First-principles data

At the SevenNet-0 (machine-learned potential) level, Pd3Au (I4/mmm, tetragonal) (at a pressure of 4 GPa) (remark: without LO-TO splitting) shows an ω_max(Γ) of 171 cm⁻¹.

According to PBEsol, Sc2CuAgSn2S6 (Cm, monoclinic) (+2% [100] uniaxial strain) (remark: without LO-TO splitting) has an ω_max(Γ) of 360 cm⁻¹.

At the PBEsol level, BaRuAs2 (R-3m, rhombohedral) (remark: without LO-TO splitting) shows an ω_max(Γ) of 216 cm⁻¹.

According to PET-OMAD-S (machine-learned potential), SnSi4C3Ge2 (Cm, monoclinic) (remark: without LO-TO splitting) has an ω_max(Γ) of 787 cm⁻¹.

According to PBEsol, Ga5As4Sb (Imm2) (remark: without LO-TO splitting) has an ω_max(Γ) of 260 cm⁻¹.

At the PBEsol level, monoclinic ZrMo2O8 (C2/c, monoclinic) (-1.5% [001] uniaxial strain) (remark: without LO-TO splitting) shows an ω_max(Γ) of 1002 cm⁻¹.

At the r2SCAN level, Ba2LaFeO6 (Fm-3m, cubic) (remark: not the ground state; without LO-TO splitting) shows an ω_max(Γ) of 711 cm⁻¹.

At the MACE-MPA-0 (machine-learned potential) level, HfPtPdCu (I-4m2, tetragonal) (+2.4% biaxial strain parallel to (001), zero out-of-plane strain) (remark: without LO-TO splitting) shows an ω_max(Γ) of 147 cm⁻¹.

According to PET-MAD-S 1.6 (machine-learned potential), MoAs2 (C2/m, monoclinic) (+1.6% biaxial strain parallel to (001), zero out-of-plane strain) (remark: without LO-TO splitting) has an ω_max(Γ) of 263 cm⁻¹.

At the PBEsol level, K3ClBr2 (P-3m1) (at 1 GPa) (remark: without LO-TO splitting) shows an ω_max(Γ) of 176 cm⁻¹.

At the r2SCAN level, Ag2Zn (I4/mmm, tetragonal) (+2.4% biaxial strain parallel to (100), zero out-of-plane strain) (remark: without LO-TO splitting) shows an ω_max(Γ) of 147 cm⁻¹.

At the r2SCAN level, BaZnO2 (Cmcm, orthorhombic) (-1% isotropic strain within the (010) plane) (remark: without LO-TO splitting) shows an ω_max(Γ) of 654 cm⁻¹.

At the PBEsol level, Hg2ZnSeTe2 (Imm2, orthorhombic) (at a pressure of 4.5 GPa) (remark: without LO-TO splitting) shows an ω_max(Γ) of 213 cm⁻¹.

At the r2SCAN level, CaGa2Se4 (P-42m, tetragonal) (remark: without LO-TO splitting) shows an ω_max(Γ) of 279 cm⁻¹.

According to PET-MAD-S 1.6 (machine-learned potential), Hg4SSeTe2 (R-3m) (at 1.5 GPa) (remark: without LO-TO splitting) has an ω_max(Γ) of 174 cm⁻¹.

According to PBEsol, InPbO3 (P-31m, trigonal) (remark: without LO-TO splitting) has an ω_max(Γ) of 605 cm⁻¹.

According to PBEsol, MgCdSSe (R3m) (remark: without LO-TO splitting) has an ω_max(Γ) of 310 cm⁻¹.

At the PET-MAD-S 1.6 (machine-learned potential) level, ordered MgAs0.5P3.5 (P1, triclinic) (+2% biaxial strain parallel to (001), zero out-of-plane strain) (remark: without LO-TO splitting) shows an ω_max(Γ) of 449 cm⁻¹.

According to PET-MAD-S 1.6 (machine-learned potential), Sc2O2Se (P-3m1, trigonal) (remark: without LO-TO splitting) has an ω_max(Γ) of 515 cm⁻¹.

According to MACE-MPA-0 (machine-learned potential), GeSiC (P3m1) (-1% uniaxial strain along [0001]) (remark: without LO-TO splitting) has an ω_max(Γ) of 649 cm⁻¹.

At the PBEsol level, MoNiAl2 (P4/mmm, tetragonal) (remark: doubtful: differences from other cells or methods may come from unequal k-meshes, smearings or other settings; without LO-TO splitting) shows an ω_max(Γ) of 401 cm⁻¹.

According to PBEsol, ScTiMn4 (F-43m, cubic) (-2% isotropic strain within the (111) plane) (remark: without LO-TO splitting) has an ω_max(Γ) of 387 cm⁻¹.

At the r2SCAN level, KRhSSe (R3m) (remark: without LO-TO splitting) shows an ω_max(Γ) of 300 cm⁻¹.

At the HISS level, alpha-Ta2C (P-3m1, trigonal) (remark: without LO-TO splitting) shows an ω_max(Γ) of 694 cm⁻¹.